HISS + one-dimensional multiphonon theory with HSE06 coupling predicts that a complex of Y substituting for Al and a vacancy on the O sublattice (Y_Al–V_O) in alpha-alumina (R-3c) (spin magnetic moments of 0 and 1 μB in charge states 0 and -1, respectively) (remark: such values missed their lab check badly, and real capture can be far faster) has a direct NMP electron capture cross section, 300 K, charge state 0 of 9e-17 cm².
PBEsol on r2SCAN+rVV10 geometries gives a free-standing (101) slab of tetragonal (P42/nmc) Hf0.5Zr0.5O2 with 6 cation layers (indexed on a 3.6 × 3.6 × 5.2 Å cell, Hf and Zr in alternate planes, with 2 H2O taken up on each face, doped with 2 Gd for Hf and 1 O vacancy per 45 Å² cell, dopants in the outermost cation layer at the face with the higher vacuum level before doping) (remark: the same calculation in r2SCAN+rVV10 missed its lab check) a seg. energy w.r.t. mid-slab (favorable if negative) of -0.280 eV per Gd.
r2SCAN with semicore states predicts that an O atom (bonded to 3 In and 1 Ga at 2.09 to 2.27 Å) in amorphous indium gallium oxide with an atomic In:Ga ratio of 2:1 (undefected host, quenched structure no. 5) (remark: such values missed their lab check; a learned potential made the glass) has a ¹⁷O NMR quadrupolar coupling parameter C_Q of 2.53 MHz.
r2SCAN+rVV10//rev-vdW-DF2 predicts that H2 on Al-terminated Ni2Al3(10-11) (remark: the same calculation in rev-vdW-DF2 missed its lab check) has a chemisorption or physisorption energy (negative if bound) of -0.05 eV.
rev-vdW-DF2 gives Co(CO)3(NO) on the Co/Si-terminated CoSi(100) surface at an initial Si adatom coverage of 13.7 nm⁻² (surface cell area 1.17 nm²) (remark: this method missed its lab check on clean surfaces; an adsorbed state may be short-lived; a pose with a barely broken bond is lower; it may split as it lands; the clean surface was searched harder than the layer) a change in adsorption energy relative to the clean surface (positive = weaker binding) of 0.17 eV.
LAK on r2SCAN geometries gives ZnTe (F-43m) with N on 3.12% of the Te sites (5.6×10²⁰ cm⁻³) (periodic array of neutral dopants, at the undoped r2SCAN+rVV10 lattice, no spin-orbit coupling) (remark: the same calculation in HSE06 missed its lab check) a calculated doping-induced band gap change between the host-like band edges of -0.511 eV.
r2SCAN gives Ta interstitial migration in cubic ruthenium monosilicide (Pm-3m) a Q_B(Ta, TS) from Bader charge analysis of 0.85 e, a Ta magnetic moment at the saddle point of 0 μB, a relaxation volume ΔV_rel at the transition state of 35.6 Å3, a minimum Ta-Si distance at the transition state of 2.27 angstrom and a minimum Ta-Ru distance at the transition state of 2.29 angstrom.
r2SCAN+rVV10 predicts that an O atom (bonded to H and C, and to 2 Cu of the surface) of intact adsorbed iPrOH on bare Cu(100) (coverage 0.99 per nm²) has a d_O-H of 0.97 angstrom, a d_O-C of 1.47 angstrom, a distance from O to the nearest surface Cu atom of 2.23 angstrom, a d_max(O–Cu) to the surface of 2.24 angstrom and a z − z(top heavy atom of the adsorbate-free surface) of 1.9 angstrom.
HISS predicts that a Si dangling bond (backed by three Si, a centre of the Pb family) with added F near the interface of Si(110) with a SiO2 interlayer beneath HfO2 (in the silicon layer, 0.6 Å away from interface 4 with SiO2, bottom (110) face) (remark: one site in one model; shallow levels aren't counted; a lower structure may be missing) has a defect charge stable across the Si bandgap of 0.00 e.
HSE06 gives N-on-O substitutional defect near the amorphous Al2O3/amorphous InGa3Zn2O8 heterointerface (6.3 Å from interface 1 in a-InGa3Zn2O8, coordinated by 1 Ga, 2 In and 1 Zn) (remark: one site in one model) a net spin magnetic moment in charge state -1 of 0.00 μB, a N–Ga bond length, the shortest bond of the N atom, in charge state -1 of 1.914 angstrom and a q_IAO(N), charge state -1 of -1.13 e.
LAK on r2SCAN geometries predicts that an O atom (bonded to 1 In, 1 Ga and 2 Zn; 3.82 Å from the defect) at interstitial H (charge -1; as a hydroxyl; nearest metals Ga at 2.5 Å, In at 2.7 Å, In at 2.9 Å, In at 2.9 Å and In at 3.0 Å) in amorphous In-Ga-Zn-O (In:Ga:Zn = 3:2:1) (remark: such values missed their lab check; a learned potential made the glass; it may ionize in a larger cell; metals trap two of the electrons, and in HSE06 such forms are almost never as stable as charge +1; includes a lasting rearrangement of the glass) has a ¹⁷O NMR quadrupolar coupling parameter C_Q of -2.09 MHz.
r2SCAN+rVV10 + harmonic transition-state theory on rescaled rev-vdW-DF2 geometries and vibrations predicts that migration of the Cl atom deeper into Ru at its (0001) surface (1.7 Cl atoms/nm², from the most stable surface site to the most stable site 2.15–4.3 Å below the surface) (remark: not checked against measurements; rough, as the saddle is mainly a motion of other atoms; the saddle leads to a state with a displaced host atom) has a log10 k (k in s⁻¹) at 200 °C of -89.3, a log10 k (k in s⁻¹) at 300 °C of -71.6 and a log10 k (k in s⁻¹) at 400 °C of -59.2.
HSE06-D3(BJ)//r2SCAN+rVV10 gives the reaction H2(g) + C2H5* → H* + C2H6(g) (exchange with a surface group; the molecule's H atom bonds to the surface group's C atom, and the rest of the molecule stays on the surface) at a surface Al atom on H/AlN(0001), with the reaction site excluded from the H coverage (H on 3 of every 4 surface atoms, including a neighbouring Al, 1.00 nm² slab cell) (remark: not checked against measurements; a higher saddle may lie on the way) an energy barrier measured from the adsorbed state of 0.92 eV and an apparent barrier referenced to separated reactants of 0.50 eV.
PBEsol on r2SCAN geometries gives aluminum in place of an titanium atom in amorphous Ti35Al15N50 (site average) (remark: not checked against measurements; a learned potential made the glass; sites were chosen for an easy hop of the host's atom) a dopant–vacancy pair binding energy, adjacent Ti vacancy, positive if attractive of -0.01 eV and a ΔE_a vs Ti self-diffusion, vacancy hop (barrier difference − binding) of -0.37 eV.
PBEsol ΔSCF on r2SCAN+rVV10 geometries gives a surface Zn atom (bonded to 4 O; 2.6 Å below the adsorbate-free surface's top heavy atom) beside the adsorbed product of the step O-GaEt2* + H2O → O-GaEt(OH)* + C2H6 (earlier: GaEt3 binds at O-H and loses Et as C2H6) on a-InGaZnO4 (6.9 OH/nm²) (adsorption density 0.86 nm⁻²) (remark: its lab check passed, but had no case like this; one small patch, and a learned potential made the glass; the surface is metastable, as it has a lower form; its calibration, in a metal, may not carry over; the product may have lower forms) a Zn 2p3/2 BE (vs. E_vac of the adsorbate-free surface, one-point calibration to experiment) of 1026.08 eV.
r2SCAN+rVV10 predicts that dicobalt hexacarbonyl tert-butylacetylene adsorbed on bare TiN(111), ending in Ti (non-dissociative adsorption, θ = 0.68 nm⁻²) (remark: partly dissociated, with a bond stretched by over 18%; may include a change of the slab's magnetic state; the slab's magnetism is unchecked; the slab's magnetism is probably much exaggerated; at best metastable, as a reacted form is lower in r2SCAN+rVV10) has a closest bonding distance of adsorbate Co to surface Ti of 2.55 angstrom, a closest bonding distance of adsorbate C to surface Ti of 2.09 angstrom, a closest bonding distance of adsorbate O to surface Ti of 2.01 angstrom, a closest bonding distance of adsorbate H to surface Ti of 1.95 angstrom, a largest change in Co-C bond length on adsorption of 1.055 angstrom and a largest change in C-O bond length on adsorption of 0.254 angstrom.